First-principles data

According to r2SCAN ΔSCF on r2SCAN+rVV10 geometries, a C atom (in C10H10Co2O4; bonded to O and Co, and to Ir of the surface) of reacted dicobalt hexacarbonyl tert-butylacetylene (split into C10H10Co2O4 (on Ir), CO (on Ir and O) and CO2 (with O from the slab, with no bond to the surface)) on 0.25 ML O(fcc)/Ir(111)-(2×2) (adsorbed at an areal density of 0.98/nm²) (remark: not checked against measurements; other products may be lower) has a core-level C 1s binding-energy shift (relative to C bonded to O and Co in gaseous CCTBA, after adding the adsorbate-free surface's work function) of -1.85 eV, an initial-state part of the C 1s shift (relative to C bonded to O and Co in gaseous CCTBA, after adding the adsorbate-free surface's work function) of 0.97 eV and a final-state (screening) part of the C 1s shift (relative to C bonded to O and Co in gaseous CCTBA, after adding the adsorbate-free surface's work function) of -2.82 eV.
At the HSE06 (relaxed in HSE06) level, substitutional N at the O site in a-InGaZnO with In:Ga:Zn = 4:2:3 (O site, original bond lengths Ga–O 1.82 Å, Zn–O 1.97 and 2.02 Å, In–O 2.26 Å) (remark: a learned potential made the glass; not checked against measurements, and a related check on crystals missed; one site in one model) shows a (+/0) defect level below the bottom of the conduction band of 0.84 eV, a (0/−) defect level below the bottom of the conduction band of 1.04 eV, a (+/−) defect level above the top of the valence band of 1.27 eV, a (+/0) defect level above the top of the valence band of 1.37 eV and a (0/−) defect level above the top of the valence band of 1.17 eV.
At the r2SCAN-D4/SMD//B3LYP-D4 with 12 explicit outer waters level, the aqueous equilibrium [Cr(H2PO4)(H2O)5]²⁺ ⇌ [Cr(HPO4)(H2O)5]⁺ + H⁺ (ligand, in any protonation state: phosphate) (remark: the same calculation in ωB97M-V/SMD missed its lab check; the method's mean absolute error on like measurements is 2.6 log units) shows a pK_a at 25 °C of -3.8.
At the rev-vdW-DF2 level, the reaction SiBr2Cl2* → SiBrCl2* + Br* on Si-terminated C49-TiSi2(021) (axes a < c < b) (remark: the saddle is mainly another motion than the bond's breaking) shows a r(Si···Br) of the scissile bond in the transition structure of 2.25 Å, a modulus of the imaginary harmonic frequency of the transition structure on a rigid slab of 98 cm^-1, a net charge on the adsorbate at the saddle point (Bader partitioning) of -0.24 e and a ZPE correction to the forward barrier of -0.02 eV.
According to CCSD(T)//ωB97X-D3(BJ), the splitting of a free SiBr3 molecule into neutral SiBr2 and Br fragments (remark: not checked against measurements) has a bond dissociation energy D_0 of 2.10 eV.
According to HSE, N on O's site next to a vacancy of O in alpha-Al2O3 (R-3c) (in its lowest form at each charge) (remark: the supercell may bias an open shell's anisotropy; not checked against measurements) has a CTL (0/-1) referenced to the valence band edge, cell volume changed hydrostatically by -1.5% of 4.624 eV, a CTL (0/-1) referenced to the valence band edge, cell volume changed hydrostatically by +1.5% of 4.665 eV, a defect level E(0/-1) − Ev, (001) biaxial strain of -2% of 4.559 eV, a defect level E(0/-1) − Ev, (001) biaxial strain of +2% of 4.528 eV, a defect level E(0/-1) − Ev in the most stable orientation, uniaxially stressed along [100] to -1% strain of 4.624 eV and a defect level E(0/-1) − Ev in the most stable orientation, uniaxially stressed along [100] to +1% strain of 4.610 eV.
According to B2GP-PLYP-D3(BJ)//ωB97X-D3(BJ), the gas-phase dissociative ionization e⁻ + GaCl2(OH2) → GaCl(OH2)⁺ + Cl + 2 e⁻ (remark: not checked against measurements) has an Eth (thermochemical, 0 K) of 10.86 eV.
At the ωB97M-V//r2SCAN+rVV10 level, the reaction Si3H8 → SiH(SiH3)2* + H* (opening one of the surface's Si-O bonds) on dehydrated surface of amorphous SiO2 bearing strained, exposed Si centers and 1.4 free OH groups per square nanometer (in-plane cell area 1.45 nm²) (remark: not checked against measurements; one patch of a glass that a learned potential made; the slab has a lower form) shows a ΔE, separated reactants → adsorbed products of -1.81 eV.
According to PBEsol on r2SCAN+rVV10 geometries, a slab model of the tetragonal HfO2 (100) surface (P42/nmc, free-standing, 8 cation layers) (indexed in a 3.6 × 3.6 × 5.2 Å basis, double-sided H2O adsorption, 4 per side per 37 Å² cell) (remark: not checked against measurements) has an E(parent bulk) − E(monoclinic P21/c bulk) of 134.8 meV per cation.
According to r2SCAN-D4//ωB97X-D3(BJ), the LuCl + Cl⁺ + 2e⁻ channel in the electron ionization of gas-phase LuCl2 (remark: not checked against measurements) has an Eth (thermochemical, 0 K) of 17.89 eV.
According to scalar-relativistic PBE0, an isolated neutral Ge–Sb atom pair (lowest state found, E(AB) − E(A) − E(B)) (remark: not checked against measurements) has an interatomic potential energy U(r) at r = 1.3 Å of 46.30 eV, an interatomic potential energy U(r) at r = 1.4 Å of 29.71 eV, an interatomic potential energy U(r) at r = 1.5 Å of 18.65 eV, an interatomic potential energy U(r) at r = 1.6 Å of 11.17 eV, an interatomic potential energy U(r) at r = 1.8 Å of 2.707 eV and an interatomic potential energy U(r) at r = 2 Å of -0.931 eV.
According to PBEsol on HSE06 geometries, a substitutional arsenic impurity at the oxygen site (As_O) in beta-gallium oxide (charge 0, spin 1/2, on the O site with 3 Ga at a mean 1.91 Å, about Cs symmetry, nucleus: Ga with 5 O at 1.94 to 2.17 Å and 1 As at 2.34 Å, 2.34 Å from the atom with the most spin, mean of 2 alike) (remark: this charge is never the stable one) has a CQ(⁶⁹Ga) of -29.3 MHz and a spin density integrated over the atom's Voronoi cell of 0.026 electrons.
At the transition-state theory on rev-vdW-DF2//r2SCAN+rVV10 level, the reaction [C2H5O]* + MoO2Cl2 → Cl* + [C2H5O]MoO2Cl at a full inhibitor layer of ethanol (bound by EtOH + OH* → C2H5O* + H2O; 3.4 per nm²) on a-WO3 surface (4.1 OH nm⁻²) representing the native oxide of tungsten (supercell area 1.46 nm², p_gas = 10 Pa) (remark: not checked against measurements; from a constrained structure, not a true saddle; one patch of a glass that a learned potential made; the products lie above the transition state; with estimated vibrations) shows a log10(net TOF / s⁻¹) at 250 °C, without competing reactions of -13.1, a log10(net TOF / s⁻¹) at 400 °C, without competing reactions of -10.2 and a log10(net TOF / s⁻¹) at 550 °C, without competing reactions of -8.3.
At the ωB97M-V/SMD//B3LYP-D4 with 12 explicit outer waters and a learned potential's vibrations level, the aqueous conversion of [Ru(C2H7O7P2)(H2O)5]²⁺ (octahedral, doublet, ligand bound by 1 phosphoryl O, protonated at alcohol O and phosphoryl O ×3) to [Ru(C2H7O7P2)(H2O)4]²⁺ (octahedral, doublet, ligand bound by 2 phosphoryl O, protonated at alcohol O and phosphoryl O ×3) (balanced by liquid water; ligand, in any protonation state: 1-hydroxyethane-1,1-diphosphonate) (remark: not checked against measurements; unsure by about 10 kJ/mol) shows a standard Gibbs free energy change at 25 °C of 0.0 kJ/mol.
At the LAK on r2SCAN geometries level, an O atom (bonded to 2 In and 1 Ga; 2.74 Å from the defect) at an O vacancy holding one H (charge +1; as H on metal; the missing O was bonded to 2 In and 1 Ga; nearest metals Ga at 1.7 Å, In at 2.0 Å, In at 2.4 Å, Ga at 3.3 Å and Zn at 3.8 Å) in InGaZnO4 in a low-density amorphous state at 4.75 g/cm³ (remark: such values missed their lab check; a learned potential made the glass) shows a C_Q(¹⁷O) of 4.97 MHz.
At the rev-vdW-DF2//r2SCAN+rVV10 level, the reaction O(surface) + F2(g) → 2 F(surface) + 1/2 O2(g) on initially bare MgO(100), after replacing 8.5 O per nm² by 2 F each (1.41 nm² cell) (remark: not checked against measurements; a rebuilt layer, which a real surface needn't reach) shows an average ΔE of reaction over the coverage range from zero to the present coverage of -5.17 eV.